Calculated properties

Compound	Space group	Case	observed	Method	Result
TiSi3C4	P3m1, trigonal	-	-	PBEsol	formation enthalpy -0.2 eV/atom
tungsten molybdenum oxide (WMoO6)	P2_1, monoclinic	-1.5% uniaxial strain along [010]	-	PBEsol	calculated Eg (direct) 1.473 eV
sodium niobium oxide (NaNbO3)	R3c, rhombohedral	-	NaNbO3 (Pbcm): band gap = 3.4 eV (photoconductivity)	HSEsol	calculated band gap Eg 4.2 eV
InGa3P4	P3m1	-	-	GFN1-xTB (tight binding)	bulk elastic modulus 72 GPa